Q: What does HSE06 give for a pair made of Hf replacing Al and C replacing O in α-aluminium oxide (space group R-3c) (in its lowest form at each charge) (remark: not checked against measurements)?
A: The (0/-) defect level above the top of the valence band is 4.59 eV, the pressure coefficient of the (0/-1) charge transition level with respect to the valence band edge is 13 meV/GPa and the d(EC − ET)/dp, 0/-1 level is 39 meV/GPa.

Q: What does HISS give for a pair made of Li in an interstitial position and S replacing O in low quartz (silicon dioxide) (net spin 1 μB at charge 0 and 0 μB at charge -1) (remark: one charge is never the lowest (negative U); this method missed its lab check)?
A: The (0/-) defect level above the top of the valence band is 6.31 eV and the (0/-) defect level below the bottom of the conduction band is 2.66 eV.

Task: estimate the HISS result for Sr replacing Hf in ferroelectric orthorhombic hafnium dioxide (net spin 2 μB at charge +2 and 1 μB at charge +1, in a metastable form at charge +1) (remark: the same atoms are lower as another defect; the host itself traps this carrier about as well; this method missed its lab check).
Answer: (2+/+) defect level above the top of the valence band 1.14 eV and (2+/+) defect level below the bottom of the conduction band 5.83 eV

Task: estimate the HSE06 result for a pair made of Mg replacing Ga and Cd replacing Ga in gallium(III) nitride (in its lowest form at each charge) (remark: the pair may not be bound; not checked against measurements).
Answer: (-/2-) defect level above the top of the valence band 1.16 eV, pressure coefficient of the (-1/-2) charge transition level with respect to the valence band edge 2 meV/GPa and d(EC − ET)/dp, -1/-2 level 36 meV/GPa